{"compound": "Cu4Pd(010) surface", "space_group": "C2/m, #12", "system": "7.3 Å thick film", "method": "r2SCAN+rVV10", "calculated band gap [eV]": 0.00}
{"compound": "ordered In0.375Al0.625N", "space_group": "Cm, #8", "system": "Sn_Al defect (site 4 of 5), 1/10 substitution", "method": "RS-DDH", "remark": "doubtful", "net spin moment of the cell [μB]": 0.500, "largest spin moment on one atom [μB]": 0.075}
{"compound": "Mn3Ni2O8", "space_group": "C2/m, #12", "method": "r2SCAN meta-GGA", "lattice constant a [Å]": 9.291, "lattice constant b [Å]": 5.661, "lattice constant c [Å]": 4.850}
{"compound": "LiCuIn2Se4", "space_group": "I-42m", "system": "neutral In vacancy, 32-atom cell, from the pure elements", "method": "PET-OMat-S+D3(BJ) (machine-learned potential)", "defect formation energy [eV]": 3.52}
{"compound": "hexagonal niobium diboride", "system": "In_Nb defect, 1/8 substitution", "method": "TM", "substitution energy [eV]": 5.36}
{"compound": "KRb2At3", "space_group": "P-3m1, #164", "system": "V_At (q = 0) defect (next to 3 K and 3 Rb), 24 atoms per supercell", "method": "DFT (PBEsol)", "remark": "doubtful: the moment doesn't fit the electron count, so bands are partly filled on this k-mesh", "net spin moment of the cell [μB]": 0.889, "largest spin moment on one atom [μB]": 0.024}
{"compound": "LiCoSO4F", "space_group": "P-1", "method": "PBEsol+DMFT", "largest lasting moment of a d shell in the paramagnet [μB]": 2.895, "largest instantaneous moment of a d shell [μB]": 2.914}
{"compound": "Al2CuMo4Nb", "space_group": "Pm, #6", "method": "r2SCAN meta-GGA", "lattice constant a [Å]": 4.892, "lattice constant b [Å]": 4.919, "lattice constant c [Å]": 5.072, "density [g/cm³]": 8.084, "mean distance to the nearest neighbour [Å]": 2.523, "mean distance from Cu to its 14 nearest neighbours [Å]": 2.882}
{"compound": "InTi5", "space_group": "Cmmm, #65", "method": "PET-MAD-S 1.6 (machine-learned potential)", "energy of formation [eV per atom]": -0.13}
{"compound": "FeZrF6", "space_group": "Fm-3m", "system": "neutral F vacancy, 32-atom cell", "method": "DFT (PBEsol)", "density of states within about 0.4 eV of the Fermi level [states/eV per atom]": 0.468, "spin polarisation near the Fermi level [%]": -99.99, "net spin moment of the cell [μB]": 15, "largest spin moment on one atom [μB]": 3.506}
{"compound": "Cu4In4Te3SeS4", "space_group": "P1", "method": "B3LYP+SOC", "volume [Å³ per atom]": 26.6}
{"compound": "Al2Zn3Se6", "space_group": "R3, #146", "system": "In_Zn defect, x_In = 8.33%", "method": "r2SCAN meta-GGA", "lattice constant a [Å]": 6.927, "lattice constant c [Å]": 19.46, "mean distance from the doped site to its 4 nearest neighbours [Å]": 2.730, "change in volume per atom [%]": 2.190}
{"compound": "Rh2IrHf", "space_group": "P4/mmm, #123", "system": "V_Hf (q = 0) defect, supercell size: 32 atoms, reference: pure elements", "method": "DFT-LDA", "defect formation energy [eV]": 6.18}
{"compound": "ordered Sn0.375Si0.125Ge0.5", "space_group": "Amm2, #38", "system": "Si_Ge (q = 0) defect (site 2 of 3), 32 atoms per supercell", "method": "LAK", "density of states within about 0.4 eV of the Fermi level [states/eV per atom]": 0.048}
{"compound": "Mg2In7", "space_group": "P-31m", "system": "(10-10) surface, 10.3 Å film", "method": "DFT (PBEsol)", "work function [eV]": 3.71}
{"compound": "TaNbWMo", "space_group": "P4mm", "system": "(110) surface, 6.8 Å film", "method": "DFT-LDA", "remark": "doubtful: it includes the strain energy of another functional's geometry", "surface energy [J/m²]": 3.22}
{"compound": "GaY6As2Se3", "space_group": "C2/m, #12", "system": "C_i (q = 0) defect, supercell size: 36 atoms, reference: pure elements", "method": "r2SCAN+SOC", "remark": "doubtful: it includes the strain energy of another functional's geometry", "defect formation energy [eV]": 1.09}
{"compound": "PtCa2O4", "space_group": "Pbam, #55", "system": "S_O defect (next to 2 Pt), 1/16 substitution", "method": "HSE06 hybrid DFT", "substitution energy [eV]": 1.59}
{"compound": "PtNbS2Se2", "space_group": "Cm, #8", "method": "DFT-LDA", "density of states within about 0.4 eV of the Fermi level [states/eV per atom]": 0.494}
{"compound": "Ga3Co2V(110) surface", "space_group": "P4/mmm, #123", "system": "5.9 Å thick film", "method": "DFT (PBEsol)", "remark": "doubtful", "net moment [μB per atom]": 0.20}
{"compound": "In3Ti2", "space_group": "P4/m, #83", "method": "r2SCAN meta-GGA", "lattice constant a [Å]": 6.764, "lattice constant c [Å]": 4.314, "density [g/cm³]": 7.407, "mean distance to the nearest neighbour [Å]": 2.903, "shortest distance between two atoms [Å]": 2.874}
{"compound": "ThCs2Cl6(111) surface", "space_group": "Fm-3m, #225", "system": "18.5 Å thick film", "method": "HSEsol", "ionization potential [eV]": 8.04}
{"compound": "Ti2Ga2O7", "space_group": "P2_1/c, #14", "system": "Cd_Ga defect, 1/8 substitution", "method": "r2SCAN+D3(BJ)", "remark": "doubtful: it includes the strain energy of another functional's geometry", "substitution energy [eV]": 3.66}
{"compound": "WNb2ZrN4", "space_group": "P3m1, #156", "method": "optPBE-vdW", "calculated band gap [eV]": 0.00}